Simulation summary

Calculations on Hf2Ga2Al (space group Fdd2, orthorhombic) with r²SCAN yield a mean Hf Bader volume of 16.1 Å^3, a mean Ga Bader volume of 20.9 Å^3 and a mean Al Bader volume of 13.3 Å^3.
With r²SCAN, we obtain for LiIr3 (space group Imm2, orthorhombic) an average interband contribution to Im(ε) in the 800–2500 nm range of 50.
With r²SCAN+rVV10, we obtain for Ca2SnBi4 (space group I4/mmm, tetragonal) an absorption cross section per unit volume of a small sphere in water from 400 to 700 nm of 22 μm²/μm³ and an absorption cross section per unit volume of a small sphere in water from 700 to 1350 nm of 3.1 μm²/μm³.
Calculations on C9H10ClF2NPd (space group P-1, triclinic) with r²SCAN+rVV10 shifted to the HSE06 gap yield a direct absorption onset at α = 1 μm⁻¹ of 4.25 eV, a calculated energy difference ΔE (absorption onset minus band gap) of 0.03 eV, a direct absorption onset at α = 10 μm⁻¹ of 5.03 eV, an α_direct at λ = 589 nm of 0.00 per μm and a maximum theoretical PV efficiency for a 0.5-micrometer-thick absorber (direct absorption only) of 0.0 %.